Computed values

r²SCAN+rVV10 gives initially bare TiN(100) after substitution of 5.6 N per nm², each by 3 F (0.71 nm^2 surface supercell) (remark: a rebuilt layer, which a real surface needn't reach) a Bader charge state (average net charge) of newly added F attached to 3 Ti of -0.79 e and a mean F-Ti bond length for added F bonded to 3 Ti of 2.147 Å.
LAK on r²SCAN geometries predicts that an In atom (bonded to 4 O at 2.00 to 2.08 Å) in underdense amorphous InGaZnO₄ of density 4.75 g/cm³ (defect-free, melt-quenched sample 1) (remark: such values missed their lab check, which had only other elements; a learned potential made the glass) has a ¹¹⁵In quadrupole coupling C_Q (eQV_zz/h) of -270 MHz.
r²SCAN+rVV10 gives the etch step (*O)2SiF2 + HF(g) + HF(g) → (*O)SiF3 + *OH + HF(g) (HF breaking the Si-O back bond, with a second HF as the proton's relay; once the site has reacted with 1 HF) on amorphous SiO₂ with a surface concentration of 1.4 free –OH sites/nm² (site: Si, initial bonds: F 1.58 Å, F 1.58 Å, O 1.59 Å, O 1.60 Å, bond broken: 1.60 Å, cell area: 1.45 nm²) (remark: this method missed its lab check on barriers; one patch of a glass that a learned potential made; one site of one small amorphous model; the surface is metastable, as it has a lower form) a relative TS energy (separated reactants = 0) of -0.36 eV and a reverse activation barrier with respect to the adsorbed final state of 0.58 eV.
PBEsol on rescaled r²SCAN geometries predicts that an extra C atom in amorphous TaN (in one cell, at the highest saddle of the easiest endless path, with nearby atoms N 1.37, Ta 2.04, Ta 2.26, Ta 2.27 Å away, without zero-point energy) (remark: not checked against measurements; for H in metallic glasses such barriers are mostly above the measured ones; a learned potential made the glass) has an activation energy of permeation (per atom, from diamond) of 3.34 eV and an activation energy for diffusion of 3.38 eV.
r²SCAN gives an O atom (neighbours Ga at 1.84 Å (which has 5 O), Ga at 1.85 Å (4 O), Ga at 1.94 Å (5 O), Ga at 2.30 Å (5 O)) in non-crystalline Ga-Zn oxide of metal composition Ga:Zn = 5:1 (defect-free, melt-quenched sample 2) (remark: not checked against measurements; a learned potential made the glass) an initial-state O 1s core-level binding energy shift relative to the O average in the defect-free film of -0.12 eV.
HSE predicts that Fe replacing La (FeLa) in hexagonal lanthana (lowest-energy structure taken separately for each charge) (remark: the supercell may bias an open shell's anisotropy; a charge isn't stable at this strain; not checked against measurements) has a CTL (+2/+1) referenced to the valence band edge, -2% in-plane biaxial strain on (001) of 0.626 eV.
transition-state theory on rev-vdW-DF2//r²SCAN+rVV10 gives the reaction Si2H6(g) → Si2H5* + H* (dissociative adsorption) at the two atoms of one dimer (bare Si and bare Si) on clean Si(001)-2×1, with one Ga atom just under the site (2.36 nm² cell) (remark: r2SCAN+rVV10 missed its lab check on barriers) a log10 of the gas-surface reaction rate in s⁻¹ per free site at a reactant gas pressure of 1 Torr and 400 °C of 3.3, a log10 of the gas-surface reaction rate in s⁻¹ per free site at a reactant gas pressure of 1 Torr and 600 °C of 2.8, a log10 of the gas-surface reaction rate in s⁻¹ per free site at a reactant gas pressure of 1 Torr and 800 °C of 2.6, a log10 of the gas-surface reaction rate in s⁻¹ per free site at a reactant gas pressure of 1 Torr and 1000 °C of 2.4, a lg(k/s⁻¹), adsorbed state → TS, at 400 °C of 10.9 and a lg(k/s⁻¹), adsorbed state → TS, at 600 °C of 11.1.
HSE06 on r²SCAN geometries predicts that an O atom (bonded to 4 Zn; 2.76 Å from the defect) at an O vacancy holding two H (charge 0; as two H on metals; the missing O was bonded to 2 Ga and 1 Zn; nearest metals Zn at 1.9 Å, Ga at 1.9 Å, Ga at 2.1 Å, Ga at 3.0 Å and Ga at 3.1 Å) in amorphous oxide with a metal composition of In:Ga:Zn = 1:1:4 (remark: such values missed their lab check; a learned potential made the glass; includes a lasting rearrangement of the glass) has a ¹⁷O C_Q of -2.02 MHz.
PBEsol + Boltzmann transport with a constant mean free path gives La2 Li2 Si3 (Cmcm) (r²SCAN meta-GGA geometry, axes labelled b, c, a from longest to shortest) (remark: not checked against measurements) an orbital contribution to the transverse MR ratio (3-axis avg., B·λ = 100 T·nm) of 8.9 %, an orbital contribution to the transverse MR ratio (3-axis avg., B·λ = 1000 T·nm) of 210 %, an orbital Δρ_∥/ρ_0 averaged over three axes at Bℓ = 100 T·nm of 3.9 % and an orbital Δρ_∥/ρ_0 averaged over three axes at Bℓ = 1000 T·nm of 44 %.
B2GP-PLYP-D3(BJ)//ωB97X-D3(BJ) predicts that the gas-phase dissociative ionization e⁻ + NiCl2(thf) → NiCl2 + THF⁺ + 2 e⁻ (thf: tetrahydrofuran) (remark: not checked against measurements) has a reaction threshold energy from thermochemistry at 0 K of 10.49 eV.
r²SCAN+rVV10//rev-vdW-DF2 predicts that atomic Cl adsorbed on Al/Ni-terminated NiAl(110) precovered with 8.5 Cl per nm² (cell cross-section 0.94 nm^2) (remark: the same calculation in rev-vdW-DF2 missed its lab check on clean surfaces) has an adsorption energy, with more negative values meaning stronger binding of -2.47 eV and a shift in adsorption energy vs. the clean surface (positive if weaker) of 0.98 eV.
r²SCAN gives copper (Fm3̄m) ([100] tensile test at a constant confining pressure of 8 GPa, other stresses relaxed, stress and strain measured from the hydrostatically compressed state) (remark: past the first instability in r2SCAN) a lateral strain normal to both the tensile axis and [010] at 25% elongation of -5.8 %, a lateral strain normal to both the tensile axis and [010] at 27.5% elongation of -6.1 %, a lateral strain normal to both the tensile axis and [010] at 30% elongation of -6.3 %, a lateral strain normal to both the tensile axis and [010] at 32.5% elongation of -6.5 %, a lateral strain normal to both the tensile axis and [010] at 35% elongation of -6.7 % and a lateral strain normal to both the tensile axis and [010] at 37.5% elongation of -6.8 %.
ωB97M-V//ωB97X-D3(BJ) predicts that the ionizing collision of an electron with a free NbFCl molecule producing NbF + Cl⁺ + 2e (remark: not checked against measurements) has a reaction threshold energy from thermochemistry at 0 K of 18.08 eV.
PBEsol (partly with r²SCAN force constants) + T-matrix and Boltzmann transport predicts that interstitial Na in BN (F-43m) (charge +1, no free-carrier scattering) (remark: the same calculation in r2SCAN missed its lab check on dopants that give free carriers; the defect's scattering is probably a little low) has a lattice contribution to the thermal conductivity at room temperature with 1 × 10¹⁷ defects per cm³ of 865 W/(m K), a k_L (300 K, defect conc. 1e18 cm⁻³) of 837 W/(m K), a lattice thermal conductivity at room temperature for a defect concentration of 1 × 10¹⁹ cm⁻³ of 662 W/(m K), a lattice thermal conductivity at room temperature for a defect concentration of 1 × 10²⁰ cm⁻³ of 322 W/(m K) and a κ_L at room temperature with 1 × 10²¹ defects/cm³ of 121 W/(m K).
ωB97X-D3(BJ) gives gaseous MoCpMe(CO) (name: carbonyl(cyclopentadienyl)(methyl)molybdenum) (remark: a ground state's spin is unsure) a Hirshfeld spin population on the methyl ligand of 0.08 and a Hirshfeld spin on the bound CO of 0.19.
transition-state theory on ωB97M-V//r²SCAN+rVV10 gives BCl3 adsorbed on amorphous Al₂O₃ with 7.2 OH/nm² (at a gas pressure of 10 Pa, in a 1.11 nm² simulation cell) (remark: not checked against measurements; includes a surface proton's move; one patch of a glass that a learned potential made; the slab has a lower form) a log10 of the equilibrium site occupancy (fraction of sites) by the intact molecule at 250 °C, neglecting reactions of 0.0.
PBE0-D3(BJ)/SMD//B3LYP-D4 with 12 explicit outer waters predicts that the aqueous-phase conversion of [TeO(HO₂)(OH)₄]⁻ to [TeO₂(HO₂)(OH)₃]²⁻ with release of H⁺ (ligand, in any protonation state: peroxide) (remark: the same calculation in ωB97M-V/SMD missed its lab check; the method's mean absolute error on like measurements is 2.2 log units) has a pKa value at 25 °C of 8.7.
LAK ΔSCF on r²SCAN geometries predicts that an O atom (neighbours Zn at 1.94 Å (which has 3 O), Zn at 1.97 Å (4 O), Zn at 1.99 Å (4 O), Zn at 2.00 Å (4 O); 3.18 Å from the defect) at an O vacancy (charge 0; the missing O was bonded to 1 In, 1 Ga and 2 Zn; nearest metals Ga at 1.8 Å, Zn at 1.9 Å, Zn at 2.4 Å, In at 2.5 Å and In at 3.4 Å) in amorphous In-Ga-Zn oxide (In:Ga:Zn = 3:1:2) (remark: not checked against measurements; a learned potential made the glass) has an O 1s core-level binding energy shift relative to the O average in the defect-free film of 0.21 eV.
HSE06 on r²SCAN geometries gives a Ga atom (bonded to 4 O; 3.54 Å from the defect) at an O vacancy holding one H (charge +1; as H on metal; the missing O was bonded to 2 In, 1 Ga and 1 Zn; nearest metals In at 2.1 Å, In at 2.3 Å, Ga at 2.3 Å, Zn at 3.0 Å and Zn at 3.4 Å) in amorphous oxide with a metal composition of In:Ga:Zn = 2:1:3 (remark: such values missed their lab check; a learned potential made the glass; the sign means little, as η is near 1) a ⁷¹Ga QCC (C_Q) of 14.3 MHz.
r²SCAN gives 5:1:3 amorphous In-Ga-Zn oxide (In:Ga:Zn atomic ratio) (remark: a learned potential made the glass) a mean O coordination number of 3.72.
r²SCAN-D4//ωB97X-D3(BJ) predicts that dissociative electron ionisation of an isolated SiCl₂(SH) molecule into SiCl(SH)⁺, atomic chlorine and 2 outgoing electrons (remark: not checked against measurements) has a reaction threshold energy from thermochemistry at 0 K of 11.92 eV.
DD-RSH-CAM predicts that F replacing O (FO) in m-hafnia (4e site, 3 Hf + 1 O neighbors, mean distance 2.19 Å) (remark: this method missed its lab check) has a most positive stable charge of 1 e and a lowest value of q among the stable charge states of -1 e.
HSE gives Mg on Si's site in α-Si3N4 (P31c) (on the 6c site with 4 N neighbours at a mean 1.73 Å) a zero-phonon energy for electron capture at a centre of charge -1 of 4.63 eV, a Franck-Condon shift d_FC for capture of an electron by a center of charge -1 of 0.85 eV, an avg. phonon energy (e⁻ capture at q = -1) of 92 meV, a lower limit of the Huang-Rhys parameter for electron capture at q = -1 of 9.2, a classical energy barrier to non-radiative electron capture by the defect in charge state -1 of 4.20 eV and an emission maximum assuming radiative electron capture by a center of charge -1 of 3.78 eV.
r²SCAN gives an O atom (bonded to 3 Ga; 2.39 Å from the defect) at an O vacancy holding one H (charge -1; as H on metal; the missing O was bonded to 2 In and 2 Ga; nearest metals In at 2.0 Å, In at 2.3 Å, Ga at 2.3 Å, Ga at 2.3 Å and In at 2.9 Å) in amorphous oxide with a metal composition of In:Ga:Zn = 3:2:1 (remark: such values missed their lab check; a learned potential made the glass; it may ionize in a larger cell; metals trap two of the electrons, and in HSE06 such forms are almost never as stable as charge +1) a ¹⁷O C_Q of 5.33 MHz and a quadrupole asymmetry parameter η of 0.35.
RPBE//rev-vdW-DF2 gives surface-bound Al(CH₃)Br₂ on aluminum-terminated Al₃Ti(110) (remark: the same calculation in rev-vdW-DF2 missed its lab check on binding energies) a free energy of adsorption with harmonic vibrational contributions at 200 °C and 10 Pa of 0.33 eV, a free energy of adsorption with harmonic vibrational contributions at 300 °C and 10 Pa of 0.59 eV and a free energy of adsorption with harmonic vibrational contributions at 400 °C and 10 Pa of 0.85 eV.
r²SCAN gives interstitial Cl in ScAl7N8 (Cm) (an ordered alloy) (remark: the guest may have taken a host atom's site) a Bader charge of the Cl atom in charge state +2 of -0.98 e.
r²SCAN+rVV10 predicts that RuCp2 adsorbed on Si(100)-(2×1), with one OH and one H on each dimer, and every OH on the same side of the row (associative (non-dissociative) adsorption at 0.85 nm⁻²) has a shortest nonbonded Ru···H distance between adsorbate Ru and surface H of 2.56 Å and a largest Ru-C bond length change upon adsorption of 0.022 Å.
ωB97M-V//ωB97X-D3(BJ) gives the gas-phase protolysis IrH(CO)4 + HCl → IrCl(CO)4 + H2 (remark: this method missed its lab check on transition metals' reaction enthalpies) a Δ_rH(298 K) of 16.9 kJ/mol, a ΔG_rxn (100 °C, 1 bar) of 25.5 kJ/mol, a ΔG_rxn (200 °C, 1 bar) of 27.7 kJ/mol, a ΔG_rxn (300 °C, 1 bar) of 29.8 kJ/mol and a ΔG_rxn (400 °C, 1 bar) of 31.7 kJ/mol.
r²SCAN+rVV10 predicts that a single H adatom on monolayer MoS2 (remark: not checked against measurements) has an energy of adsorption from the free atom (negative for stable adsorption) of -0.756 eV.
optB88-vdW//r²SCAN+rVV10 predicts that an inhibitor layer of benzenethiol (bound by PhSH → C6H5* + S* + ½ H2) on bare ruthenium(0001) (simulation cell cross-section 1.57 nm²) (remark: r2SCAN+rVV10 missed its lab check on layers' densities and losses; the first product reacted further; this form may be reached only by further steps) has a saturation coverage, until sites run out or further molecules gain over 2.0 eV less than the first of 1.9 molecules per nm².
HSE06 on r²SCAN geometries gives an O atom (bonded to 3 In and 1 Zn; 2.84 Å from the defect) at an O vacancy (charge +2; the missing O was bonded to 3 In and 1 Zn; nearest metals Zn at 2.1 Å, In at 2.2 Å, In at 2.3 Å, In at 2.3 Å and Ga at 3.4 Å) in amorphous oxide with a metal composition of In:Ga:Zn = 10:1:1 (remark: such values missed their lab check; a learned potential made the glass) a ¹⁷O C_Q of 1.66 MHz.
DD-PBE0 predicts that N on O's site in amorphous In-Ga oxide (In:Ga = 2:1) (at an O site originally bonded to Ga at 1.81 Å, In at 2.14 Å, In at 2.28 Å) (remark: a learned potential made the glass; not checked against measurements, and a related check on crystals missed; one site in one model) has a (+1/-1) CTL below the CBM of 0.99 eV and a (+1/-1) CTL above the VBM of 2.43 eV.